DFT results

- SnGeSi2O8 (P3, trigonal), at 8 GPa: GGA-PBEsol mean electron mass 0.50 electron masses
- SnSi3O8 (C2, monoclinic), (001)-plane biaxial strain: -1.2%: GGA-PBEsol hole mass (harmonic mean over directions) 3.810 m_e, energy relative to the unstrained cell 0.843 meV/atom, mean in-plane stress, positive in tension -0.363 GPa